| formula | symmetry | case | method | remark | result |
|---|---|---|---|---|---|
| SrCoF<sub>6</sub> | #166 | - | hybrid DFT (HSE06) | doubtful: the cell isn't fully relaxed | density of states within about 0.2 eV of the Fermi level 0.311 states/eV per atom; spin polarisation near the Fermi level 100 %; largest spin moment on one atom 2.764 μB |
| Y<sub>2</sub>Co<sub>5</sub>P<sub>2</sub> | #123 | - | DFT (PBEsol) | doubtful | density of states within about 0.2 eV of the Fermi level 0.646 states/eV per atom |
| W<sub>3</sub>N | #182 | - | DFT (PBEsol) | - | density of states within about 0.2 eV of the Fermi level 0.528 states/eV per atom |
| ZrTi<sub>2</sub>NbN<sub>4</sub> | #160 | - | DFT (PBEsol) | - | density of states within about 0.2 eV of the Fermi level 0.427 states/eV per atom |
| Ir<sub>7</sub>Hg | #225 | lattice fixed to that of Ir<sub>7</sub>In | DFT (r2SCAN) | doubtful | density of states within about 0.2 eV of the Fermi level 0.958 states/eV per atom |
| AlBiS<sub>2</sub> | #13 | - | DFT (r2SCAN) | - | density of states within about 0.2 eV of the Fermi level 0.108 states/eV per atom |
| NiAgAs | #216 | - | DFT (PBEsol) | - | density of states within about 0.2 eV of the Fermi level 0.619 states/eV per atom; mean Fermi velocity 5.925 10⁵ m/s; shear modulus (Hill average) 9.48 GPa; Young's modulus (Hill average) 27.74 GPa; elastic constant C11 152.2 GPa; elastic constant C12 111.2 GPa |
| ZrMnPd<sub>6</sub> | #123 | - | DFT (PBEsol) | - | density of states within about 0.2 eV of the Fermi level 0.680 states/eV per atom; spin polarisation near the Fermi level 15.12 %; largest spin moment on one atom 3.863 μB; magnetocrystalline anisotropy (positive for an easy axis) -0.009 meV/atom; magnetocrystalline anisotropy per volume (positive for an easy axis) -0.095 MJ/m³; orbital moment of the most magnetic element 0.013 μB |
| Pd<sub>6</sub>Se | #166 | - | AM05 | doubtful: the average over energy may be far from the value at the Fermi level itself, and can even change the other way | density of states within about 0.2 eV of the Fermi level 0.813 states/eV per atom |
| Nb<sub>3</sub>Ga<sub>4</sub> | #71 | - | DFT (r2SCAN) | - | density of states within about 0.2 eV of the Fermi level 0.403 states/eV per atom |
| TiMoReS6 | P3m1 | - | LAK | - | density of states within about 0.2 eV of the Fermi level 0.280 states/eV per atom; largest spin moment on one atom 0.907 μB |
| Y<sub>3</sub>Co<sub>2</sub>Pb<sub>3</sub> | #12 | - | hybrid DFT (HSE06) | - | density of states within about 0.2 eV of the Fermi level 0.429 states/eV per atom |
| HfZr<sub>5</sub>GaSb<sub>2</sub> | #38 | biaxially strained by -3% in the (001) plane | DFT (r2SCAN) | - | density of states within about 0.2 eV of the Fermi level 0.320 states/eV per atom; energy relative to the unstrained cell 27.14 meV/atom; mean in-plane stress, positive in tension -6.787 GPa |
| ScRu<sub>2</sub>As<sub>2</sub> | #139 | - | DFT (r2SCAN) | - | density of states within about 0.2 eV of the Fermi level 0.410 states/eV per atom |
| CuAg6Bi2 | P-62m | on the lattice of CuAg6Sb2 | SG4 | doubtful: the k-mesh, or the interpolation on it, may be too coarse | density of states within about 0.2 eV of the Fermi level 0.296 states/eV per atom |
| VMoS<sub>2</sub>Te<sub>2</sub> | #160 | - | DFT (LDA) | - | density of states within about 0.2 eV of the Fermi level 0.362 states/eV per atom; spin polarisation near the Fermi level -57.80 %; largest spin moment on one atom 0.711 μB |